{"formula": "BaCaNi", "sg": "P21/m", "case": "-1% [100] uniaxial strain", "xc": "GAM", "remark": "without LO-TO splitting", "maximum zone-center phonon frequency (no LO-TO splitting) [cm^-1]": 178}